* amorphous In-Ga-Zn oxide (In:Ga:Zn = 4:2:3), O atom (bonded to 2 In, 1 Ga and 1 Zn at 1.88 to 2.43 Å), defect-free, quenched sample 2: r2SCAN with semicore states (remark: such values missed their lab check; a learned potential made the glass; the sign means little, as η is near 1) NQCC C_Q for ¹⁷O 1.66 MHz
* amorphous In-Zn-O with In:Zn = 1:1, O atom (neighbours Zn at 1.98 Å (which has 4 O), Zn at 2.00 Å (4 O), Zn at 2.06 Å (4 O), In at 2.17 Å (5 O); 2.73 Å from the defect) at an O vacancy (charge 0; the missing O was bonded to 3 In; nearest metals In at 1.8 Å, In at 1.9 Å, In at 2.7 Å, Zn at 3.0 Å and Zn at 3.3 Å): DFT-r2SCAN (remark: such values missed their lab check; a learned potential made the glass) NQCC C_Q for ¹⁷O -2.19 MHz, asymmetry ηQ of the quadrupole coupling tensor 0.61
* amorphous In-Ga-O with In:Ga = 2:1, O atom (bonded to 2 In and 2 Ga; 3.65 Å from the defect) at an O vacancy holding two H (charge +2; as one H on metal and a hydroxyl; the missing O was bonded to 4 In; nearest metals In at 2.1 Å, In at 2.2 Å, In at 2.3 Å, In at 2.6 Å and In at 3.6 Å): HSE06 on r2SCAN geometries (remark: such values missed their lab check; a learned potential made the glass) NQCC C_Q for ¹⁷O -2.55 MHz
* amorphous In-Zn-O with In:Zn = 1:3, O atom (bonded to 4 Zn at 1.94 to 2.28 Å), defect-free, quenched sample 4: r2SCAN with semicore states (remark: such values missed their lab check; a learned potential made the glass) NQCC C_Q for ¹⁷O 3.47 MHz
* amorphous In-Ga-Zn oxide (In:Ga:Zn = 1:4:1), O atom (bonded to 1 In, 1 Ga and 1 Zn at 1.87 to 2.14 Å), defect-free, quenched sample 1: HSE06 on r2SCAN geometries (remark: such values missed their lab check; a learned potential made the glass) NQCC C_Q for ¹⁷O 5.17 MHz
* amorphous In-Ga-Zn oxide (In:Ga:Zn = 1:1:4), O atom (bonded to 1 In, 1 Ga and 1 Zn; 3.27 Å from the defect) at interstitial H (charge +1; as a hydroxyl; nearest metals Zn at 2.3 Å, Zn at 2.4 Å, Zn at 2.4 Å, In at 2.5 Å and Zn at 2.6 Å): DFT-r2SCAN (remark: such values missed their lab check; a learned potential made the glass; includes a lasting rearrangement of the glass) NQCC C_Q for ¹⁷O 5.49 MHz, asymmetry ηQ of the quadrupole coupling tensor 0.48
* amorphous mixed oxide of indium, gallium and zinc in the atomic proportions 3:1:1, O atom (bonded to 3 In and 1 Zn; 3.50 Å from the defect) at an O vacancy (charge 0; the missing O was bonded to 3 In; nearest metals In at 1.7 Å, In at 1.8 Å, In at 2.2 Å, In at 3.2 Å and Ga at 3.6 Å): DFT-r2SCAN (remark: such values missed their lab check; a learned potential made the glass) NQCC C_Q for ¹⁷O 3.28 MHz, asymmetry ηQ of the quadrupole coupling tensor 0.47
* amorphous mixed oxide of indium, gallium and zinc in the atomic proportions 3:1:2, O atom (bonded to 2 Ga and 1 Zn at 1.80 to 1.98 Å), defect-free, quenched sample 1: LAK on r2SCAN geometries (remark: such values missed their lab check; a learned potential made the glass) NQCC C_Q for ¹⁷O -4.69 MHz
* amorphous In-Ga-Zn oxide (In:Ga:Zn = 2:1:1), O atom (bonded to 1 In, 1 Ga and 1 Zn; 2.96 Å from the defect) at interstitial H (charge -1; as H on metal; nearest metals Zn at 1.6 Å, In at 1.8 Å, In at 3.2 Å, In at 3.4 Å and Ga at 3.5 Å): LAK on r2SCAN geometries (remark: such values missed their lab check; a learned potential made the glass; usually not the lowest form at this charge; includes a lasting rearrangement of the glass) NQCC C_Q for ¹⁷O 4.84 MHz
* amorphous mixed oxide of indium, gallium and zinc in the atomic proportions 2:1:2, O atom (bonded to 1 In and 2 Zn; to 1 In and 3 Zn without the defect; 2.87 Å from the defect) at interstitial H (charge -1; as H on metal; nearest metals Zn at 1.6 Å, In at 2.1 Å, Zn at 2.5 Å, Ga at 2.5 Å and Zn at 3.2 Å): LAK on r2SCAN geometries (remark: such values missed their lab check; a learned potential made the glass; usually not the lowest form at this charge; includes a lasting rearrangement of the glass; the sign means little, as η is near 1) NQCC C_Q for ¹⁷O -2.63 MHz
* low-density a-InGaZnO4 (ρ = 4.75 g/cm³), O atom (bonded to 1 In and 2 Zn; 3.76 Å from the defect) at an O vacancy (charge +2; the missing O was bonded to 2 Ga and 1 Zn; nearest metals Ga at 2.5 Å, Ga at 2.9 Å, Zn at 3.0 Å, Ga at 3.6 Å and In at 3.8 Å): HSE06 on r2SCAN geometries (remark: such values missed their lab check; a learned potential made the glass) NQCC C_Q for ¹⁷O 5.05 MHz
* amorphous In-Ga-O with In:Ga = 1:5, O atom (bonded to 2 In and 1 Ga at 1.88 to 2.20 Å), defect-free, quenched sample 2: r2SCAN with semicore states (remark: such values missed their lab check; a learned potential made the glass) NQCC C_Q for ¹⁷O 5.46 MHz
* amorphous mixed oxide of indium, gallium and zinc in the atomic proportions 1:1:2, O atom (bonded to 1 In, 1 Ga and 1 Zn at 1.82 to 2.08 Å), defect-free, quenched sample 1: DFT-r2SCAN (remark: such values missed their lab check; a learned potential made the glass) NQCC C_Q for ¹⁷O 4.86 MHz, asymmetry ηQ of the quadrupole coupling tensor 0.74
* non-crystalline Ga2O3, O atom (bonded to 3 Ga at 1.86 to 1.96 Å), defect-free, quenched sample 4: DFT-r2SCAN (remark: such values missed their lab check; a learned potential made the glass) NQCC C_Q for ¹⁷O 5.70 MHz, asymmetry ηQ of the quadrupole coupling tensor 0.40
* amorphous In-Zn-O with In:Zn = 5:1, O atom (bonded to 4 In at 2.13 to 2.27 Å), defect-free, quenched sample 1: DFT-r2SCAN (remark: such values missed their lab check; a learned potential made the glass) NQCC C_Q for ¹⁷O 4.72 MHz, asymmetry ηQ of the quadrupole coupling tensor 0.35
* amorphous mixed oxide of indium, gallium and zinc in the atomic proportions 2:1:3, O atom (neighbours Ga at 1.79 Å (which has 4 O), In at 2.15 Å (6 O), In at 2.16 Å (6 O); 3.67 Å from the defect) at an O vacancy (charge 0; the missing O was bonded to 1 In and 2 Zn; nearest metals In at 1.2 Å, Zn at 2.3 Å, Zn at 2.4 Å, In at 3.0 Å and Zn at 3.1 Å): LAK on r2SCAN geometries (remark: such values missed their lab check; a learned potential made the glass; includes a lasting rearrangement of the glass) NQCC C_Q for ¹⁷O 3.91 MHz, asymmetry ηQ of the quadrupole coupling tensor 0.45
* amorphous Ga-Zn-O with Ga:Zn = 2:1, O atom (bonded to 2 Ga and 1 Zn; 2.74 Å from the defect) at interstitial H (charge -1; as H on metal; nearest metals Ga at 1.6 Å, Ga at 2.1 Å, Ga at 2.9 Å, Zn at 3.1 Å and Zn at 3.2 Å): DFT-r2SCAN (remark: such values missed their lab check; a learned potential made the glass; usually not the lowest form at this charge; includes a lasting rearrangement of the glass; the sign means little, as η is near 1) NQCC C_Q for ¹⁷O -5.19 MHz, asymmetry ηQ of the quadrupole coupling tensor 0.96
* amorphous mixed oxide of indium, gallium and zinc in the atomic proportions 5:1:6, O atom (bonded to 2 In and 2 Zn at 2.01 to 2.29 Å), defect-free, quenched sample 3: HSE06 on r2SCAN geometries (remark: such values missed their lab check; a learned potential made the glass) NQCC C_Q for ¹⁷O -3.46 MHz
* amorphous mixed oxide of indium, gallium and zinc in the atomic proportions 1:2:1, O atom (bonded to 1 In and 2 Ga; 3.52 Å from the defect) at an O vacancy (charge +2; the missing O was bonded to 1 Ga and 3 Zn; nearest metals Zn at 2.2 Å, Zn at 2.4 Å, Ga at 2.7 Å, Zn at 2.9 Å and In at 3.5 Å): DFT-r2SCAN (remark: such values missed their lab check; a learned potential made the glass) NQCC C_Q for ¹⁷O 4.73 MHz, asymmetry ηQ of the quadrupole coupling tensor 0.47
* amorphous mixed oxide of indium, gallium and zinc in the atomic proportions 3:2:1, O atom (bonded to 2 Ga and 1 Zn; 2.49 Å from the defect) at an O vacancy holding two H (charge 0; as two H on metals; the missing O was bonded to 2 In, 1 Ga and 1 Zn; nearest metals Zn at 1.9 Å, Ga at 2.1 Å, In at 2.5 Å, In at 3.1 Å and In at 3.6 Å): HSE06 on r2SCAN geometries (remark: such values missed their lab check; a learned potential made the glass) NQCC C_Q for ¹⁷O 4.08 MHz
* amorphous mixed oxide of indium, gallium and zinc in the atomic proportions 1:3:6, O atom (bonded to 1 In and 2 Zn at 1.89 to 2.05 Å), defect-free, quenched sample 4: HSE06 on r2SCAN geometries (remark: such values missed their lab check; a learned potential made the glass; the sign means little, as η is near 1) NQCC C_Q for ¹⁷O -3.97 MHz
* non-crystalline In2O3, O atom (bonded to 3 In; 2.92 Å from the defect) at an O vacancy holding one H (charge +1; as H on metal; the missing O was bonded to 4 In; nearest metals In at 2.0 Å, In at 2.5 Å, In at 2.6 Å, In at 3.0 Å and In at 3.7 Å): HSE06 on r2SCAN geometries (remark: such values missed their lab check; a learned potential made the glass) NQCC C_Q for ¹⁷O 6.00 MHz
* amorphous In-Ga-O with In:Ga = 3:1, O atom (bonded to 4 In at 2.10 to 2.45 Å), defect-free, quenched sample 2: LAK on r2SCAN geometries (remark: such values missed their lab check; a learned potential made the glass) NQCC C_Q for ¹⁷O 4.07 MHz
* amorphous In-Ga-Zn oxide (In:Ga:Zn = 2:2:1), O atom (bonded to 1 In and 2 Ga; 3.80 Å from the defect) at interstitial H (charge -1; as a hydroxyl; nearest metals Ga at 2.3 Å, In at 2.7 Å, Ga at 2.9 Å, In at 2.9 Å and Ga at 2.9 Å): DFT-r2SCAN (remark: such values missed their lab check; a learned potential made the glass; metals trap two of the electrons, and in HSE06 such forms are almost never as stable as charge +1) NQCC C_Q for ¹⁷O 5.20 MHz, asymmetry ηQ of the quadrupole coupling tensor 0.18